At the TASK on r2SCAN geometries level, the double Shockley stacking fault (6,2) on (0001) in SiC [P63mc] (4H polytype, Zhdanov numbers counted towards the Si face, repeated every 50 Å) (remark: not checked against measurements) shows a calculated bandgap of the fault-free crystal of 2.961 eV.